First-principles data

- AlNi₃ (Pm-3m), Br in an interstitial position, under 1 bar each of HBr and H2, if no compound forms: r²SCAN (remark: not checked against measurements; run without spin, though r2SCAN would give the crystal moments; the small cell strains the interstitial, raising its energy) common logarithm of the equilibrium Br-to-host atom ratio in solid solution at 100 °C -91.5, common logarithm of the equilibrium Br-to-host atom ratio in solid solution at 400 °C -53.2, common logarithm of the equilibrium Br-to-host atom ratio in solid solution at 800 °C -35.3
- WC (P-6m2), interstitial Br, Br takes a site of C and pushes that atom out, under 1 bar each of HBr and H2, if no compound forms: RPBE on rescaled r²SCAN geometries (remark: not checked against measurements; the small cell strains the interstitial, raising its energy) common logarithm of the equilibrium Br-to-host atom ratio in solid solution at 100 °C -159.4, common logarithm of the equilibrium Br-to-host atom ratio in solid solution at 400 °C -90.7, common logarithm of the equilibrium Br-to-host atom ratio in solid solution at 800 °C -58.8